First-principles data

crystal & symmetry & system & expt. & method & result \\
\hline
Cr3N2 & I4/mmm & no spin & - & r2SCAN+rVV10 & density 6.99 g/cm³; cohesive energy 4.49 eV/atom; states at Fermi level 0.786 per eV per atom \\
SnInPd & Fmmm & - & - & r²SCAN & density 9.15 g/cm³; energy above competing phases 70 meV/atom; cohesive energy 3.62 eV/atom; states at Fermi level 0.38 per eV per atom \\
Ti2N2S & P-3m1 & NSP calculation & - & vdW-DF-cx & density 4.34 g/cm³; states at Fermi level 0.053 per eV per atom \\
CoTaSi & Pnma & - & - & r²SCAN & density 11.38 g/cm³; energy above competing phases -119 meV/atom; cohesive energy 6.46 eV/atom; states at Fermi level 0.22 per eV per atom \\
CrTiB3 & Cmcm & - & - & r²SCAN & density 5.14 g/cm³; energy above competing phases 48 meV/atom; cohesive energy 6.14 eV/atom; states at Fermi level 0.46 per eV per atom \\
GaIr4Pr & P6/mmm & - & - & r²SCAN & density 15.43 g/cm³; energy above competing phases 15 meV/atom; states at Fermi level 0.61 per eV per atom \\
Lu4Nb5Mo3Ga6C6 & Cm & - & - & PBEsol & density 9.00 g/cm³; energy above competing phases 66 meV/atom; states at Fermi level 0.44 per eV per atom \\
TiBa2O4 & P6_222 & - & TiBa2O4 (P21/c): density 5.3 g/cm³ (pycnometric) & r²SCAN & density 4.64 g/cm³; energy above competing phases 106 meV/atom; cohesive energy 6.05 eV/atom \\
Ga3Ta5N & P6_3/mcm & - & - & r²SCAN & density 13.92 g/cm³; energy above competing phases 7 meV/atom; cohesive energy 6.47 eV/atom; states at Fermi level 0.37 per eV per atom \\
Sc3P & Cmcm & - & - & r²SCAN & density 3.35 g/cm³; cohesive energy 4.76 eV/atom; states at Fermi level 0.741 per eV per atom \\
ThAl & Cmcm & - & density 8.111 g/cm³ (X-ray density) & r²SCAN & density 7.96 g/cm³; energy above competing phases 17 meV/atom; cohesive energy 5.13 eV/atom; states at Fermi level 0.83 per eV per atom \\
Al4Zn4CdMg3Na4S16 & I-4 & - & - & r²SCAN & density 2.73 g/cm³; energy above competing phases 37 meV/atom; cohesive energy 3.72 eV/atom \\